Calculated properties

m-ZrO2, V_O–Sc_Zr complex, charge +2, spin 1/2, on the O site with 3 Zr at a mean 2.09 Å, about C1 symmetry, nucleus: Zr with 7 O at 2.03 to 2.27 Å, 2.22 Å from the atom with the most spin; hybrid DFT (HSE06) (remark: the isotropic part lacks core polarization); axial ⁹¹Zr hyperfine coupling b (A∥ = a + 2b): -0.46 MHz